Simulation summary

Compound  Case  Functional  Remark  Result
unsupported 8-cation-layer ZrO2 (112) slab cleaved from the tetragonal P42/nmc phase  indexed on a 3.6 × 3.6 × 5.2 Å cell, 2×1 cell, bare  r2SCAN+rVV10  not checked against measurements; it may have no barrier to the lower form; only metastable; the k-mesh can miss a band edge  E_vac − E_VBM averaged over both surfaces 6.32 eV; electron affinity χ (two-surface average) 2.38 eV; computed band gap (counting any surface states) 3.94 eV
a free-standing (011) film of 5 cation layers cut from polar orthorhombic (Pmn21) HfO2  indexed on a 3.4 × 5.1 × 3.8 Å cell, with 1 × (F⁻ added on the positive face and O replaced by F on the negative face) per 43 Å² cell  one-shot HSE06 on r2SCAN+rVV10 orbitals and geometries  not checked against measurements; it may have no barrier to the lower form; only metastable; the k-mesh can miss a band edge  surface ionization energy at the positive end of the polarization 8.59 eV; IP (P⁻ surface) 8.18 eV; EA (positive polar face) 3.49 eV; depth of the conduction band minimum below the vacuum level of the negative polar face 3.07 eV; computed band gap (counting any surface states) 5.10 eV
slab model of the orthorhombic Pca21 Hf0.5Zr0.5O2 (001) surface (free-standing, 4 cation layers)  polar axis c, Hf and Zr in alternate planes, with 2 H2O taken up on each face per 26 Å² cell, faces named by its polarization as cut  r2SCAN+rVV10  not checked against measurements; the film left that phase as it relaxed, and what it became depends on the search; sensitive to the arrangement of H; the k-mesh can miss a band edge  surface ionization energy at the positive end of the polarization 5.08 eV; IP (P⁻ surface) 5.07 eV; EA (positive polar face) 0.65 eV; depth of the conduction band minimum below the vacuum level of the negative polar face 0.65 eV; computed band gap (counting any surface states) 4.43 eV
freestanding 6-cation-layer (001) slab cleaved from bulk C2/m β-Ga2O3  indexed on a 12.2 × 3.0 × 5.8 Å cell, at +2% biaxial strain, bare  r2SCAN+rVV10  not checked against measurements; the k-mesh can miss a band edge  E_vac − E_VBM averaged over both surfaces 8.11 eV; electron affinity χ (two-surface average) 6.22 eV; computed band gap (counting any surface states) 1.89 eV
a free-standing (100) film of 6 cation layers cut from polar orthorhombic (Pca21) Hf0.5Zr0.5O2  polar axis c, Hf and Zr in alternate planes, 1×2 cell, bare, doped with 2 Y for Hf and 1 O vacancy per 51 Å² cell, dopants in the middle layers  one-shot HSE06 on r2SCAN+rVV10 orbitals and geometries  not checked against measurements; the doped film is only metastable; the k-mesh can miss a band edge  ionisation energy (face with the higher vacuum level before doping) 8.17 eV; ionisation energy (face with the lower vacuum level before doping) 8.42 eV; electron affinity (face with the higher vacuum level before doping) 2.92 eV; electron affinity (face with the lower vacuum level before doping) 3.17 eV; computed band gap (counting any surface states) 5.25 eV
a free-standing (11-20) film of 10 cation layers cut from wurtzite (P63mc) ZnO  with 3 H2O taken up on each face per 29 Å² cell  one-shot HSE06 on r2SCAN+rVV10 orbitals and geometries  this method missed its lab check; some molecules are loosely bound and turn easily; sensitive to the arrangement of H; the k-mesh can miss a band edge  IE from the bulk valence band edge (two-face mean) 6.45 eV
substrate-free HfO2 film 6 cation layers thick, cut parallel to the (-111) plane of the monoclinic P21/c crystal  2×1 cell, bare, doped with 2 Al for Hf and 1 O vacancy per 87 Å² cell, dopants in the outermost cation layer  one-shot HSE06 on r2SCAN+rVV10 orbitals and geometries  not checked against measurements; the k-mesh can miss a band edge  ionization energy (IE) on the side nearer the dopant atoms 7.14 eV; ionization potential on the side away from the dopants 7.60 eV; electron affinity χ on the dopant side 1.72 eV; far-side electron affinity 2.18 eV; computed band gap (counting any surface states) 5.42 eV
a free-standing (101) film of 6 cation layers cut from tetragonal (P42/nmc) Hf0.5Zr0.5O2  indexed on a 3.6 × 3.6 × 5.2 Å cell, Hf and Zr in alternate planes, bare, doped with 1 Sr for Hf and 1 O vacancy per 45 Å² cell, dopants in the outermost cation layer  one-shot HSE06 on r2SCAN+rVV10 orbitals and geometries  not checked against measurements; the doped film is only metastable; the k-mesh can miss a band edge  ionization energy (IE) on the side nearer the dopant atoms 7.13 eV; ionization potential on the side away from the dopants 7.41 eV; electron affinity χ on the dopant side 1.98 eV; far-side electron affinity 2.26 eV; computed band gap (counting any surface states) 5.15 eV
free-standing brookite TiO2 nanosheet with (001) faces and 10 cation layers  indexed on a 9.2 × 5.4 × 5.1 Å cell, bare  one-shot HSE06 on r2SCAN+rVV10 orbitals and geometries  not checked against measurements; the k-mesh can miss a band edge  E_vac − E_VBM averaged over both surfaces 8.20 eV
free-standing rutile (P42/mnm) GeO2(110) slab with 4 cation layers  at -2% biaxial strain, bare  one-shot HSE06 on r2SCAN+rVV10 orbitals and geometries  this method missed its lab check; the k-mesh can miss a band edge  IE from the bulk valence band edge (two-face mean) 9.67 eV
unsupported (100) nanosheet of 4 cation layers taken from cubic rock-salt AlN (Fm-3m)  bare  r2SCAN+rVV10  not checked against measurements; the k-mesh can miss a band edge  E_vac − E_VBM averaged over both surfaces 5.00 eV; electron affinity χ (two-surface average) 1.22 eV; computed band gap (counting any surface states) 3.77 eV
freestanding (100)-oriented film of θ-phase Al2O3 (C2/m, 8 cation layers thick)  indexed on a 11.8 × 2.9 × 5.6 Å cell, bare  HSE06 on r2SCAN+rVV10 geometries  not checked against measurements; the k-mesh can miss a band edge  E_vac − E_VBM averaged over both surfaces 7.86 eV; electron affinity χ (two-surface average) 1.71 eV; computed band gap (counting any surface states) 6.15 eV
a free-standing (110) film of 8 cation layers cut from cubic (fluorite, Fm-3m) CeO2  with 2 × (O replaced by NH) on each face per 42 Å² cell  one-shot HSE06 on r2SCAN+rVV10 orbitals and geometries  this method missed its lab check; sensitive to the arrangement of H; the k-mesh can miss a band edge  IE from the bulk valence band edge (two-face mean) 6.05 eV
unsupported 6-cation-layer Hf0.5Zr0.5O2 (101) slab cleaved from the tetragonal P42/nmc phase  indexed on a 3.6 × 3.6 × 5.2 Å cell, Hf and Zr in alternate planes, bare, doped with 1 Si for Hf per 45 Å² cell, dopants in the outermost cation layer  one-shot HSE06 on r2SCAN+rVV10 orbitals and geometries  not checked against measurements; the doped film is only metastable; the k-mesh can miss a band edge  ionization energy (IE) on the side nearer the dopant atoms 8.23 eV; ionization potential on the side away from the dopants 7.37 eV; electron affinity χ on the dopant side 3.19 eV; far-side electron affinity 2.33 eV; computed band gap (counting any surface states) 5.04 eV
a free-standing (101) film of 6 cation layers cut from tetragonal (P42/nmc) ZrO2  indexed on a 3.6 × 3.6 × 5.2 Å cell, bare, doped with 2 Al for Zr and 1 O vacancy per 45 Å² cell, dopants in the outermost cation layer  r2SCAN+rVV10  not checked against measurements; the k-mesh can miss a band edge  ionization energy (IE) on the side nearer the dopant atoms 7.20 eV; ionization potential on the side away from the dopants 7.12 eV; electron affinity χ on the dopant side 2.96 eV; far-side electron affinity 2.88 eV; computed band gap (counting any surface states) 4.24 eV